The band of the Si-O stretch of O bonded to Si and Y (the higher in wavenumber of 2 such; one mode per cell) at the reacting site before the step Y-O-H* + HfCl4 → Y-O-HfCl3* + HCl (earlier: YCp3 binds at O-H and loses Cp as CpH, then H2O replaces the grafted group's Cp with OH, releasing CpH (twice)) on α-cristobalite SiO2(101) with 4.9 single silanols per nm² (1.6 nm² cell) was studied in DFT (PBEsol) (remark: not checked against measurements; one OH had gained or lost an atom beforehand, which the equation doesn't show), where its infrared intensity (per cell, field normal to the surface) equals 350 km/mol.
Y on Hf's site next to interstitial Cu in monoclinic HfO2 [P21/c] (in its lowest form at each charge) was studied in HSE06 hybrid DFT (remark: not checked against measurements), where its relaxation volume (charge +2, Fermi level at the valence band top) equals 13.7 Å³, its relaxation volume (charge +2, Fermi level at the conduction band bottom) equals 13.8 Å³, its slope of the formation energy with tensile biaxial strain in the (001) plane (charge +2, Fermi level at the valence band top) equals -260 meV/% and its slope of the formation energy with tensile strain under uniaxial stress along [100] (charge +2, Fermi level at the valence band top) equals -107 meV/%.